When TiNbCr4 (F-43m) is calculated with r²SCAN, the formation energy is 0.09 eV per atom. We ran HSE on MgSO4 (Cmcm) (remark: doubtful: it includes the strain energy of another functional's geometry) and found that its formation energy is -2.11 eV per atom. Experiment gives MgSO4 (Cmcm) a formation enthalpy of -1284.9 kJ/mol (298 K). We ran GGA-PBEsol on InPtLi2 (F-43m) and found that its formation energy is -0.56 eV per atom. We ran r²SCAN+D3(BJ) on AuAgY2S4 (Pm) and found that its formation energy is -1.55 eV per atom.